Computed values

PBEsol predicts that MgRuGa (space group Pmmm) (+0.8% biaxial strain in the (100) plane) has a mean atomic volume of 18.1 Å3/atom.
PBEsol predicts that LuIr2 (space group Fd-3m) has an e-ph coupling constant of 0.415 and a mean free path of electrons at 300 K of 3.413 nm.
PET-OMat-S+D3(BJ) (machine-learned potential) gives In3GaB2P6 (space group P3m1) a formation energy per atom of 0.04 eV per atom.
PBEsol predicts that Rb2CuAgZn2Se4 (space group C2/m) (-0.8% uniaxial strain along [100]) has a minimum optical phonon frequency ω_min at the Γ point (imaginary modes negative) of 13.25 1/cm, an average electronic part of the relative permittivity of 5.843 and a directionally averaged long-wavelength refractive index of 2.417.
PBEsol predicts that ZrSn5N8 (space group R-3m) has a CBM effective mass of 0.12 m0.
r²SCAN predicts that NaTlFe2Te4 (space group C2) (remark: doubtful: it relaxed to a cell whose proportions differ from the given one's by over 8%) has a calculated lowest direct band-gap energy E_dir of 0.805 eV.
HSE06 predicts that Rh2ZnAl (space group P4/mmm) has a calculated E_g of 0.00 eV.
LDA predicts that V2MoTi (space group Immm) has a calculated E_g of 0.00 eV.
r²SCAN gives Ag2HgSiSe4 (space group I-42m) a formation energy per atom of -0.32 eV per atom.
HISS predicts that W2Rh (space group Fd-3m) (on the lattice of Cr2Rh) has an electronic density of states near the Fermi level (within about 0.2 eV) of 0.385 states/eV per atom.
r²SCAN gives In5P3AsSb (space group Cm) a minimum optical phonon frequency ω_min at the Γ point (imaginary modes negative) of 43.44 1/cm.
MACE-MPA-0 (machine-learned potential) gives TiAgAu (space group I4mm) a minimum optical phonon frequency ω_min at the Γ point (imaginary modes negative) of 130.0 1/cm.